Simulation summary

CrCl2 (space group Pnnm), (010) surface, ending in Cl over Cr / r2SCAN+U / tensile surface stress averaged over directions 0.2 N/m
AlCrS3 (space group Cmc21) / r2SCAN+rVV10 / layer net moment 3 μB per formula unit / layer thickness between outermost nuclei 6.71 Å / layer spacing in the crystal 9.20 Å / shortest contact between layers 3.76 Å
AlSb3Sr3 (space group Cmce), (201) facet, Sr termination above Sb, Sr, Sb, Al, Sr, Sb and Sr, from the bulk band edges / HSE06 / ionization energy 3.73 eV
2H-MoS2 (space group P63/mmc), phosphorus replacing sulfur, in the growth regime where the defect forms most readily / r2SCAN+rVV10 with HSE06 band edges (remark: The perfect crystal gains by a distortion that a defect or a carrier set off in another calculation, so it is probably unstable at 0 K, and these numbers are for the undistorted form) / formation energy with Fermi level at valence band top (charge 0) 1.31 eV / formation energy with Fermi level at valence band top (charge -1) 1.40 eV
β-N4Si3, germanium–silicon complex (Ge(Si)–Si(N)) / HSE06 (remark: Ge_Si–Si_N can rearrange into a lower defect) / binding energy (positive if they attract) (Ge_Si(0) + Si_N(+2) + h⁺ → Ge_Si–Si_N(+3)) 3.03 eV / binding energy (positive if they attract) (Ge_Si(0) + Si_N(+2) → Ge_Si–Si_N(+2)) 1.93 eV / binding energy (positive if they attract) (Ge_Si(0) + Si_N(-1) → Ge_Si–Si_N(-1)) 2.42 eV
Ca2Ni0.25Co0.75WO6 (space group P21/c), configurationally random alloy / r2SCAN+U / mixing energy 0.2 meV/atom / interaction parameter 0.008 eV per shared site / density 5.99 g/cm³ / volume above Vegard's law 0.0 %
BrGa3Li4O12Si3 (space group P-43n), (211) facet, O (out of LiO) termination above a half-occupied layer of Li and O, from the bulk band edges / r2SCAN / electron affinity 3.24 eV
cinnabar-type HgSe (space group P3221), selenium self-interstitial / r2SCAN+rVV10 with HSE06 band edges / zero phonon line (electron capture at charge +1) 1.03 eV / relaxation energy (electron capture at charge +1) 0.26 eV / mean phonon energy (electron capture at charge +1) 18 meV / lower bound on the Huang Rhys factor (electron capture at charge +1) 14.3 / classical barrier to nonradiative capture (electron capture at charge +1) 0.58 eV / emission peak if radiative (electron capture at charge +1) 0.77 eV